Computed values

Au2AgAl [Fm-3m] by r2SCAN -> magnetic moment 0.00 Bohr magnetons per atom
Na2Zn2O3 [C2/m] by r2SCAN -> magnetic moment 0.00 Bohr magnetons per atom
CsPSe3 [Pbcm] by r2SCAN+rVV10 -> magnetic moment 0.00 Bohr magnetons per atom
RbLiZnSe2 [P3m1] by r2SCAN+rVV10 -> magnetic moment 0.00 Bohr magnetons per atom
K2NiP [P21/m] by r2SCAN+rVV10 (remark: the magnetic order is undecided) -> magnetic moment 0.00 Bohr magnetons per atom
K5CuSb2 [P63/mmc] by r2SCAN+rVV10 -> magnetic moment 0.00 Bohr magnetons per atom
rubidium indium diselenide [I4/mcm] by r2SCAN+rVV10 -> magnetic moment 0.00 Bohr magnetons per atom
K2BeCl4 [I-42m] by r2SCAN+rVV10 -> magnetic moment 0.00 Bohr magnetons per atom
BaSnN2 [R-3m] by r2SCAN+rVV10 -> magnetic moment 0.00 Bohr magnetons per atom
potassium metathioborate [R-3c] by r2SCAN+rVV10 -> magnetic moment 0.00 Bohr magnetons per atom
YCuZnSb2 [P3m1] by r2SCAN -> magnetic moment 0.00 Bohr magnetons per atom
Hg2SO4 [P2/c] by r2SCAN+D4 -> magnetic moment 0.00 Bohr magnetons per atom
LiZn2BO4 [Pnma] by r2SCAN -> magnetic moment 0.00 Bohr magnetons per atom
Zr2N2Se [P63/mmc] by r2SCAN -> magnetic moment 0.00 Bohr magnetons per atom
HgB2S4 [P-1] by r2SCAN -> magnetic moment 0.00 Bohr magnetons per atom
SrCd(TeO3)2 [P1] by r2SCAN -> magnetic moment 0.00 Bohr magnetons per atom
Pt2GeSiTe2 [P21] by r2SCAN -> magnetic moment 0.00 Bohr magnetons per atom
Na2LiI3 [Cmc21] by r2SCAN+rVV10 -> magnetic moment 0.00 Bohr magnetons per atom
Y2TiSiO7 [Cm] by PBE0 -> magnetic moment 0.00 Bohr magnetons per atom
NaLa2O2(PO4) [C2] by r2SCAN+rVV10 -> magnetic moment 0.00 Bohr magnetons per atom
Na2Al2Sb2O7 [P-3m1] by r2SCAN+rVV10 -> magnetic moment 0.00 Bohr magnetons per atom
NbMnGe [P-62m] by r2SCAN -> magnetic moment 0.00 Bohr magnetons per atom
La2ThS4 [I-42d] by r2SCAN -> magnetic moment 0.00 Bohr magnetons per atom
NaSr2ReO6 [P21/c] by r2SCAN -> magnetic moment 0.00 Bohr magnetons per atom